r2SCAN+rVV10 gives the reaction Si-O + CH3OH → Si-OCH3 + H-O of one molecule with one Si-O bond in carbon-doped oxide (SiCOH) with one CH3 for every three Si (amorphous Si₃₀C₁₀O₅₅H₃₀ model) (at one 1.62 Å bond picked as typical, with the attacked Si bonded to 4 O, and the leaving O to 2 Si at an angle of 136° to the bond, with the molecule beside it, before it reacts) (remark: the glass is a bond-switching model) a Bader charge on the attacked Si atom of 3.27 e, a q_Bader(leaving O) of -1.63 e, a q_Bader(O of the molecule) of -1.18 e and a partial charge (Bader) on the transferred H of 0.62 e.

PBEsol on HSE06 geometries gives B on Mg's site next to F on O's site in MgO [Fm-3m] (charge -1, spin 1/2, about Cs symmetry, nucleus: Mg with 5 O at 2.02 to 2.42 Å and 1 B at 2.25 Å, 2.25 Å from the atom with the most spin) (remark: the isotropic part lacks core polarization) an A_iso(²⁵Mg) of -46.7 MHz and an axial component b of the ²⁵Mg hyperfine tensor (A_∥ = A_iso + 2b) of -2.27 MHz.

PBE0-D3(BJ)//ωB97X-D3(BJ) predicts that the gas-phase dissociative ionization e⁻ + P(NH2)(OtBu)2 → P(NH2)(OtBu) + OtBu⁺ (rearranged) + 2 e⁻ (remark: not checked against measurements) has a thermochemical onset at 0 K of 9.57 eV.

RPBE//rev-vdW-DF2 gives the reaction Co(EtCp)2(g) + 14 HCOOH(g) → Co(s) + 28 CO(g) + 23 H2(g) (remark: this method missed its lab check, putting depositions too far uphill) a ΔE_el for the reaction of 29.65 eV, a Gibbs free energy of reaction at 200 °C and 1 bar partial pressure of each gas of -0.13 eV, a Gibbs free energy of reaction at 300 °C and 1 bar partial pressure of each gas of -5.09 eV and a Gibbs free energy of reaction at 400 °C and 1 bar partial pressure of each gas of -10.08 eV.

r2SCAN+rVV10 gives an intact Si–N bond close to the Si₃N₄/polar-face Al₀.₂₅Ga₀.₇₅N interface (1.1 Å into the amorphous Si3N4 from interface 2, the N face, (000-1), of Al0.25Ga0.75N against Si3N4, total charge 0, reaction: Si-N + H2O → Si-OH + H-N) (remark: one path at one site in one model; the bonds that change differ from those named; an end point may not be fully relaxed; may include a change elsewhere in the stack; not checked against measurements) an energy of the reaction-path starting point relative to the neutral site and H₂O at infinite separation of -0.39 eV.

DD-PBE0 on HSE06 geometries gives C on O's site next to Ga on Zr's site in monoclinic ZrO2 [P21/c] (charge 0, spin 1/2, on the O site with 3 Zr at a mean 2.09 Å, about C1 symmetry, nucleus: Zr with 7 O at 2.05 to 2.30 Å and 1 C at 2.76 Å, 2.76 Å from the atom with the most spin) (remark: this charge is never the stable one; the isotropic part lacks core polarization) an anisotropic component (A∥ − A_iso)/2 of the ⁹¹Zr hyperfine tensor of -2.62 MHz.

RPBE//r2SCAN+rVV10 gives the reaction Al(CF3COO)2* + F* → AlF(CF3COO)2(g) at the added Al atom (originally bonded to 5 F) on AlF₃/α-AlF₃(011̄2) with one AlF₃ unit added (1.92 nm² cell) (remark: not checked against measurements) an E_des of the etch product of 1.68 eV.

LAK with a full core hole on r2SCAN geometries gives an O atom (neighbours Ga at 1.83 Å (which has 4 O), Zn at 1.95 Å (4 O), Zn at 2.04 Å (4 O), Zn at 2.10 Å (5 O)) in non-crystalline Ga-Zn oxide of metal composition Ga:Zn = 1:5 (defect-free, quenched sample 2, 1 eV broadening, energy scale calibrated to ZnO's measured peak) (remark: not checked against measurements; a learned potential made the glass) an O K-edge absorption intensity at the top of peak 1 of 4 (as a cross section) of 1.07 Mb, a σ_peak (O K-edge, 2nd of 4 peaks) of 0.98 Mb, a peak absorption cross section σ_peak at the oxygen K edge (3rd peak out of 4) of 0.57 Mb and a cross section at the 4th of 4 maxima in the O K-edge XANES of 0.43 Mb.

rev-vdW-DF2 gives AlI adsorbed on Al/Co-terminated CoAl(110) precovered with 5.5 P per nm² (0.91 nm² cell) (remark: the program warned about an electronic state) a total net Bader charge summed over the adsorbate atoms of 0.92 e, a work function change upon adsorption, ΔΦ of 0.09 eV and an upper end of the adsorbate's harmonic vibrational spectrum of 430 1/cm.

RPBE//r2SCAN+rVV10 gives the removal of one surface atom as NO(g) on clean ZrN(100) surface after uptake of 2.4 O atoms/nm² (0.84 nm² cell) (remark: not checked against measurements; a rebuilt layer, which a real surface needn't reach; an upper bound) a removal energy at the easiest site found, with any ligands taken from the surface of 5.22 eV.

r2SCAN+rVV10 predicts that the etch step (*Si)2(*SiH)SiH + F2(g) → (*Si)(*SiH)SiHF + *SiF (F2 breaking the Si-Si back bond; doped with P; P in place of a subsurface Si, two bonds from the site) on Si(100)-2×1 with the dangling bond of every dimer atom saturated by one H (1.18 nm² cell) (remark: for very heavy doping, and the dopant's effect is uncertain by about 0.1 eV) has a post-reaction outward dipole of the simulation cell minus that of the pre-reaction surface (any gas-phase product excluded) of -0.16 e Å.

PBEsol on r2SCAN geometries predicts that vacancy-mediated migration of Ge in hexagonal Ti₃SiC₂ [P6₃/mmc, #194] (on Si's site, paired with a vacancy of Si) (remark: not checked against measurements) has a solute–vacancy binding energy (positive = attractive) of 0.01 eV.

DLPNO-CCSD(T)/CBS//B3LYP-D4 plus ωB97M-V/SMD solvation gives aqueous-phase B–O bond scission by H2O in the B(OH)₂–OSi(OH)₃ cluster model of borosilicate glass (no further explicit waters, etchant at 1 mol/L, direct path with no adduct) (remark: this method missed its lab check) a Δ‡G at 25 °C (greatest increase from the reactants or any preceding local minimum) of 149.3 kJ/mol and a common logarithm of the transition-state theory (TST) rate per bond per second in pure water at 25 °C of -13.4.

optB88-vdW on rev-vdW-DF2 geometries predicts that an ordered monolayer of the alkyne C6H10 (R-C≡CH → RCC* + ½ H2, R = butyl) on clean tantalum (110) surface (4.35 molecules per nm², 1 per cell) (remark: not checked against measurements; noisy by about 0.05 eV) has a bare-substrate work function of 4.99 eV.

rev-vdW-DF2 gives the band of the antisymmetric N-H stretch of NH2 bonded to Hf (3 modes per cell) at the reacting site before the step N-H* + N-Hf(NH2)3* → (N)2Hf(NH2)2* + NH3 (earlier: HfCl4 binds at N-H and loses Cl as HCl, then NH3 replaces the grafted group's Cl with NH2, releasing HCl (three times)) on (0001) surface of β-Si₃N₄ bearing 6.0 NH₂ and 6.0 NH per square nanometer (1.5 nm² cell) an average length of the stretching bonds of 1.023 Å.

harmonic transition-state theory on rev-vdW-DF2 predicts that BH₃* → BH₂* + H* on acac-precovered Mo(321) (1.8 acac/nm²) (1.67 nm² cell, acac: acetylacetonate) (remark: this method missed its lab check on clean surfaces' barriers; the layer has a lower arrangement that the search missed; any barrier to entering the layer is left out) has a log10 of the unblocked reaction probability per gas-surface encounter at 300 °C (no blocking by the layer) of 0.0.

r2SCAN+rVV10 gives polar orthorhombic (space group No. 29) HfO₂ with Sr on 3.12% of cation sites, compensating V_O on 1.56% and uncompensated V_O on 1.56% of O sites (stress-free, one quasi-random Hf31SrO62 cell) a mean Bader charge on Sr atoms of 1.59 e, a mean Bader charge on Hf atoms of 2.68 e and a mean Bader charge on O atoms of -1.37 e.

r2SCAN+rVV10 predicts that W(110) + 0.5 ML O (2×1, 3-fold hollow) + 3.5 Cl(ads) per nm² (1.13 nm² cell) has a Q_Bader (mean) of added Cl bound to 3 W of -0.54 e and a mean Cl-W bond length for added chlorine bonded to 3 W of 2.576 Å.

PBEsol + non-self-consistent spin-orbit coupling on rescaled r2SCAN geometries gives a freestanding 0.76 nm (111) film of cubic osmium silicide OsSi [Pm3̄m, #221] (9 atomic layers, both faces Si-terminated, 300 K, current along [10-1]) (remark: not checked against measurements) a width-normalised ballistic conductance for a chemical potential shift of -0.2 eV of 7.06 G₀/nm, a width-normalised ballistic conductance for a chemical potential shift of -0.1 eV of 6.63 G₀/nm, a width-normalised ballistic conductance for a chemical potential shift of +0.1 eV of 4.72 G₀/nm and a width-normalised ballistic conductance for a chemical potential shift of +0.2 eV of 4.14 G₀/nm.

r2SCAN+rVV10 gives the reaction Hf* + 4 F* + 4 H2(g) → Hf vacancy + HfH4(g) + 4 HF(g) at a top Hf atom (originally bonded to 6 F) on amorphous form of HfOF₂ (1.39 nm² cell) (remark: this method missed its lab check on which materials etch; one site of one small amorphous model) an energy change of the overall reaction per etched atom of 12.58 eV.

PBEsol ΔSCF on HSE06 geometries gives an N atom (bonded to 1 Al at 1.90 Å and 3 Ga at 1.95 to 1.96 Å; 3.2 Å from the defect's centre; 1.0 Å into the Al0.25Ga0.75N from the interface at the Ga face (0001) of GaN) at an N vacancy (charge 0; spin moment 1 μB; 1.0 Å into the Al0.25Ga0.75N from the interface at the Ga face (0001) of GaN) in a stack of Al₀.₂₅Ga₀.₇₅N coherently grown on (0001)-oriented GaN (remark: atoms' shifts narrowly missed their lab check; one small model of the interface; the alloy is an ordered stand-in) a N 1s chemical shift due to initial-state effects, relative to the same atom in the defect-free system of 0.01 eV and a ΔE_B^final(N 1s), screening term only, vs. the same atom without the defect of -0.16 eV.

r²SCAN predicts that Ar migration by the interstitial mechanism in TaN [P-6m2] (at rest Ar takes a site of N and pushes that atom out) (remark: not checked against measurements; the small cell strains the interstitial, raising its energy; a lower, broken-up form of the interstitial isn't counted; the small cell strains the saddle, raising its energy; a lower path may have been missed; reaching this path from the most stable site may cost more) has a classical migration barrier in the [001] direction (no zero-point correction) of 2.72 eV and a migration energy E_m along [001] including zero-point energy of 2.71 eV.

r²SCAN gives vacancy-mediated migration of Ir in orthorhombic titanium silicide TiSi₂ [Cmcm, #63] (on Ti's site, paired with a vacancy of Ti, axes a < c < b) (remark: not checked against measurements; activation energies built on it missed their lab check) a migration energy along [100] of 4.08 eV, an upper bound on E_m for in-plane migration in (010) of 4.62 eV, an upper bound on the 3D migration barrier of 6.14 eV and an energy of the highest solute–vacancy exchange transition state above the lowest-energy solute–vacancy pair of 4.08 eV.

r²SCAN predicts that near-interfacial O_i defect in an a-HfO₂/a-InGa₃Zn₂O₈ stack (0.1 Å into the amorphous HfO2 from interface 2, bonded to 1 Hf + 2 O at charge +2, bonded to 2 Hf + 1 In at charge -2, Fermi level at the VBM of amorphous InGa3Zn2O8, against O2 molecules) (remark: one site in one model; not converged with the cell's size; not checked against measurements) has an E^f (q = -2) of 2.27 eV.